Calculated properties

HISS predicts that the Ba(Hf)–V(O) center in monoclinic HfO2 (space group No. 14) (on O bonded to 3 Hf at 2.08 Å on average, magnetization 1 μB per cell at charge -1 and 0 μB per cell at charge -2) (remark: such barriers missed their lab check, and real ones can be far lower) has a classical capture barrier from the configuration-coordinate curves (electron capture at charge -1) of 0.01 eV and a Marcus capture barrier (electron capture at charge -1) of 0.02 eV. r2SCAN meta-GGA predicts that the point defect Pd(Ga) in monoclinic Ga2O3 (on Ga bonded to 6 O at 2.00 Å on average, magnetization 0 μB per cell at charge +1 and 1 μB per cell at charge 0) (remark: the host also self-traps holes; such barriers missed their lab check, and real ones can be far lower) has a classical capture barrier from the configuration-coordinate curves (hole capture at charge 0) of 0.14 eV and a Marcus capture barrier (hole capture at charge 0) of 0.11 eV. DD-r2SCAN gives the As(Ge)–P(Ge) center in Ge (total spin moment of 1 μB in the +1 charge state and 0 μB in the 0 charge state, with a metastable structure in the 0 charge state) (remark: the pair isn't bound at some charges; from an extrapolated curve; such barriers missed their lab check, and real ones can be far lower) a classical capture barrier from the configuration-coordinate curves (electron capture at charge +1) of 0.15 eV. HISS gives Be on Si's site next to Ti on Si's site in 4H-SiC (space group P63mc) (on the hexagonal site of Si and the quasi-cubic site of Si, net spin 1 μB at charge -1 and 0 μB at charge -2) (remark: the carrier changes its orbital on the way; such barriers missed their lab check, and real ones can be far lower) a classical capture barrier from the configuration-coordinate curves (electron capture at charge -1) of 0.67 eV, a Marcus capture barrier (electron capture at charge -1) of 0.76 eV and a Marcus capture barrier (hole capture at charge -2) of 0.12 eV. r2SCAN meta-GGA gives the Ge(Si)–Ge(Si) center in beta-Si3N4 (total spin moment of 1 μB in the -1 charge state and 0 μB in the -2 charge state, with a metastable structure in the -2 charge state) (remark: one charge is never the lowest (negative U); from an extrapolated curve; such barriers missed their lab check, and real ones can be far lower) a classical capture barrier from the configuration-coordinate curves (hole capture at charge -2) of 2.49 eV. HISS gives the Si(Al)–V(Al) center in AlN (total spin moment of 1 μB in the -1 charge state and 0 μB in the -2 charge state, with a metastable structure in the -1 charge state) (remark: such barriers missed their lab check, and real ones can be far lower) a classical capture barrier from the configuration-coordinate curves (electron capture at charge -1) of 1.99 eV, a Marcus capture barrier (electron capture at charge -1) of 1.98 eV and a Marcus capture barrier (hole capture at charge -2) of 1.18 eV. DD-r2SCAN predicts that Sr on Zr's site in monoclinic ZrO2 (space group P21/c) (net spin 0 μB at charge 0 and 1 μB at charge -1, in a metastable form at charge 0) (remark: a lower electronic state was found; one charge is never the lowest (negative U); from an extrapolated curve; such barriers missed their lab check, and real ones can be far lower) has a classical capture barrier from the configuration-coordinate curves (electron capture at charge 0) of 0.00 eV and a Marcus capture barrier (electron capture at charge 0) of 0.12 eV. HSE06 hybrid DFT predicts that C on Al's site next to a vacancy of O in α-Al2O3 (space group R-3c) (net spin 2 μB at charge -1 and 1 μB at charge -2) (remark: the same atoms are lower as another defect; it has rearranged away from the named sites; such barriers missed their lab check, and real ones can be far lower) has a classical capture barrier from the configuration-coordinate curves (electron capture at charge -1) of 0.43 eV, a Marcus capture barrier (electron capture at charge -1) of 0.42 eV and a Marcus capture barrier (hole capture at charge -2) of 1.13 eV.